Simulation summary

hexagonal Ag1 Ga1 Ti1 (space group P63/mmc) was studied in rSCAN, where its calculated electronic band gap equals 0.00 eV.
triclinic C18H4F4N4S4 (space group P-1) (under an applied pressure of 2 GPa) was studied in HSE06+D3, where its calculated electronic band gap equals 1.73 eV.
Within mBJ, Al2GeS (space group I-42d) (at 6 GPa) is found to have a calculated electronic band gap of 1.61 eV.
hexagonal Nb4 Ni3 (space group P6/mmm) was studied in LDA, where its calculated electronic band gap equals 0.00 eV.
Within r2SCAN, monoclinic Al1 La1 Pt1 (space group C2/m) is found to have a calculated electronic band gap of 0.00 eV.
Within HSE06, trigonal Mg4 O8 Si1 Sn1 (space group P3m1) ([1-100] axis strained uniaxially by -2%) is found to have a calculated electronic band gap of 4.81 eV.
orthorhombic Ag1 Fe2 Sb1 Te4 (space group Aem2) (under biaxial strain of +2.4% in the (001) plane) was studied in HSE06 (remark: doubtful), where its calculated electronic band gap equals 0.32 eV.
Within HSE06, tetragonal Hf4 Mn1 Rh3 (space group P4/mmm) ([110] axis strained uniaxially by +0.8%) is found to have a calculated electronic band gap of 0.00 eV.
rhombohedral C2 Ta1 W2 (space group R-3m) was studied in LDA, where its calculated electronic band gap equals 0.00 eV.
Within HSE06, orthorhombic F8 Tl1 V1 (space group Amm2) ([001] axis strained uniaxially by -1%) is found to have a calculated electronic band gap of 3.18 eV.
Within HSE06, rhombohedral Ca1 S2 Sc1 (space group R-3m) is found to have a calculated electronic band gap of 0.00 eV.
rhombohedral As1 N9 (space group R-3) was studied in rev-vdW-DF2, where its calculated electronic band gap equals 3.11 eV.